At the HSE06 level, interstitial H in amorphous Al-Sn-Zn oxide (Al:Sn:Zn = 1:2:4) (mean over 4 sites with 2 Zn around the site) (remark: a learned potential made the glass; not checked against measurements; in r2SCAN it would probably ionise first at some sites) shows a minimum single-hop migration barrier of H among metal sites, q = -1 of 0.82 eV.

At the HSE06 level, a single H substituting for one O in amorphous In–Nb oxide of composition In:Nb = 5:1 (site-averaged value) (remark: a learned potential made the glass; not checked against measurements) shows a minimum barrier for a single hop converting M–H to hydroxyl, q = +1 of 1.30 eV and a minimum single-hop migration barrier of H among metal sites, q = +1 of 1.48 eV.

At the HSE06 level, H at an interstitial site in amorphous In-Al-Zn oxide (In:Al:Zn = 3:1:2 at. ratio) (site-averaged value) (remark: a learned potential made the glass; not checked against measurements; in r2SCAN it would probably ionise first at some sites) shows a minimum single-hop migration barrier of H among metal sites, q = -1 of 0.75 eV.

At the HSE06 level, an O vacancy in amorphous In-Ga oxide (In:Ga = 1:1) (mean over 4 sites with 3 In + 1 Ga around the O site) (remark: a learned potential made the glass; not checked against measurements) shows a lowest single-step vacancy migration energy, charge state +2 of 0.71 eV.

At the HSE06 level, an O vacancy in amorphous Sn-Zn oxide (Sn:Zn = 2:1) (mean over 3 sites with 3 Sn around the O site) (remark: a learned potential made the glass; not checked against measurements) shows a lowest single-step vacancy migration energy, charge state +2 of 0.45 eV.

At the HSE06 level, H interstitial in amorphous In-W-O (In:W = 5:1) (mean over 4 sites with 2 In around the hydroxyl's O) (remark: a learned potential made the glass; not checked against measurements) shows a lowest single-hop barrier for proton transfer to another O, charge +1 of 0.54 eV.

At the HSE06 level, V_O defect in amorphous In-Ga-Zn oxide, In/Ga/Zn = 10/1/1 (average over 3 sites, each O site surrounded by 3 In + 1 Zn) (remark: a learned potential made the glass; not checked against measurements) shows a lowest single-step vacancy migration energy, charge state +2 of 0.90 eV.

According to HISS, hydrogen interstitial in a-SnO$_{2}$ (site-averaged value) (remark: a learned potential made the glass; not checked against measurements; only 4 of 18 sites gave a value; in r2SCAN it would probably ionise first at some sites; a larger cell would probably lower r2SCAN's barrier at some sites) has a minimum barrier for a single hop converting M–H to hydroxyl, q = -1 of 0.83 eV.

According to r²SCAN, a N$_{2}$ molecule at an interstitial site in amorphous InGaZnO with an In:Ga:Zn ratio of 1:1:4 (averaged over sites bordering voids) (remark: a learned potential made the glass; not checked against measurements; a lower hop is often missed; one hop doesn't show how mobile it is) has a lowest single-jump migration energy E$_{m}$ of N$_{2}$ (charge 0) of 1.78 eV.

At the HSE06 level, fluorine interstitial in a-In$_{2}$O$_{3}$ (site-averaged value) (remark: a learned potential made the glass; not checked against measurements; a lower hop is often missed; one hop doesn't show how mobile it is) shows a lowest single-hop migration barrier of F, charge -1 of 0.97 eV.